Calculated properties

SCAN+rVV10 predicts that Na<sub>2</sub>BaSrAs<sub>2</sub> (P-4m2, No. 115) has an energy of mixing ΔE<sub>mix</sub> (reference states: NaSrAs and NaBaAs, both in space group F-43m) of 5.075 meV atom⁻¹.